{"compound": "CaAg5AlGa", "space_group": "Cmcm", "system": "on the lattice of CaPd5AlGa", "method": "r2SCAN meta-GGA", "mean NN distance [Å]": 2.705, "mean distance between the Ag site and its first-shell neighbors [Å]": 2.875}
{"compound": "6R-TaS2", "space_group": "R3m", "system": "+3.6% shear strain between [11-20] and [0001]", "method": "r2SCAN+D3(BJ)", "mean NN distance [Å]": 2.462, "distance from tantalum to the closest atom in its first coordination shell [Å]": 2.457, "first-shell Ta bond distance (max.) [Å]": 2.475}
{"compound": "1T-HfTe2", "space_group": "P-3m1", "system": "+1.2% shear strain between [11-20] and [0001]", "method": "r2SCAN+D3(BJ)", "mean NN distance [Å]": 2.876, "distance from tellurium to the closest atom in its first coordination shell [Å]": 2.876, "first-shell Te bond distance (max.) [Å]": 2.879}
{"compound": "AgLaPt2Al2", "space_group": "P-3m1", "system": "on the lattice of MgLaPt2Al2", "method": "r2SCAN meta-GGA", "mean NN distance [Å]": 2.710, "mean distance between the silver site and the 12 closest atoms [Å]": 2.860}
{"compound": "Zr3Ta3In2", "space_group": "I4mm", "system": "on the lattice of Ta3Nb3In2", "method": "r2SCAN meta-GGA", "mean NN distance [Å]": 2.865, "mean distance between the zirconium site and the 9 closest atoms [Å]": 2.929}
{"compound": "Zr2V2CN3", "space_group": "Cmmm", "system": "on the lattice of Ti2V2CN3", "method": "r2SCAN meta-GGA", "mean NN distance [Å]": 2.046, "mean distance between the zirconium site and the 6 closest atoms [Å]": 2.096}
{"compound": "Sr2AuP", "space_group": "R3m", "system": "on the lattice of Ba2AuP", "method": "HSE06 hybrid DFT", "mean NN distance [Å]": 3.222, "mean distance between the strontium site and the 6 closest atoms [Å]": 3.373}
{"compound": "Ni3InSn3", "space_group": "Cm", "system": "on the lattice of Ni3PdSn3", "method": "GGA-PBEsol", "mean NN distance [Å]": 2.522, "mean distance between the indium site and the 9 closest atoms [Å]": 2.781}
{"compound": "Kr", "space_group": "Fm-3m", "system": "+3% biaxial strain in the (111) plane, other dimensions held", "method": "HSE06+D3", "mean NN distance [Å]": 4.295, "distance from krypton to the closest atom in its first coordination shell [Å]": 4.295, "first-shell Kr bond distance (max.) [Å]": 4.380}
{"compound": "Rb2InBiBr6", "space_group": "Fm-3m", "system": "on the lattice of Rb2InBiI6", "method": "HSE06 hybrid DFT", "mean NN distance [Å]": 3.265, "mean distance between the bromine site and the 2 closest atoms [Å]": 3.149}
{"compound": "MgZnGa4O8", "space_group": "Amm2", "system": "on the lattice of MgZnAl4O8", "method": "r2SCAN meta-GGA", "mean NN distance [Å]": 1.918, "mean distance between the gallium site and the 6 closest atoms [Å]": 1.945}
{"compound": "CoNi2CuSn4", "space_group": "P3m1", "system": "+1.12% shear strain between [0001] and [11-20]", "method": "r2SCAN meta-GGA", "mean NN distance [Å]": 2.548, "distance from nickel to the closest atom in its first coordination shell [Å]": 2.506, "first-shell Ni bond distance (max.) [Å]": 2.637}
{"compound": "AgC6F5", "space_group": "Cmcm", "system": "+3.38% shear strain between [001] and [100]", "method": "HSE06+D3", "mean NN distance [Å]": 1.415, "distance from fluorine to the closest atom in its first coordination shell [Å]": 1.330, "first-shell F bond distance (max.) [Å]": 1.345}
{"compound": "MgCd3SeTe3", "space_group": "P3m1", "system": "-3.6% biaxial strain in the (0001) plane, other dimensions held", "method": "HSE06 hybrid DFT", "mean NN distance [Å]": 2.694, "distance from magnesium to the closest atom in its first coordination shell [Å]": 2.712, "first-shell Mg bond distance (max.) [Å]": 2.736}
{"compound": "Ca2SnSiP4", "space_group": "I-4", "system": "on the lattice of Cd2SnSiP4", "method": "HSE06 hybrid DFT", "mean NN distance [Å]": 2.334, "mean distance between the calcium site and the 4 closest atoms [Å]": 2.669}
{"compound": "InAl3Se4", "space_group": "P6_3mc", "system": "on the lattice of InAl3Te4", "method": "r2SCAN+D3(BJ)", "mean NN distance [Å]": 2.599, "mean distance between the selenium site and the 3 closest atoms [Å]": 2.599}